[HSE06 on r2SCAN geometries] amorphous InGaZnO4 of low density (5.24 g/cm³), In atom (bonded to 5 O; to 4 O without the defect; 2.88 Å from the defect) at interstitial H (charge -1; as a hydroxyl; nearest metals Ga at 2.6 Å, In at 2.7 Å, In at 2.7 Å, In at 2.9 Å and Zn at 3.0 Å) (remark: such values missed their lab check, which had only other elements; a learned potential made the glass; metals trap two of the electrons, and in HSE06 such forms are almost never as stable as charge +1; includes a lasting rearrangement of the glass; the sign means little, as η is near 1): quadrupole coupling C_Q of ¹¹⁵In = 257 MHz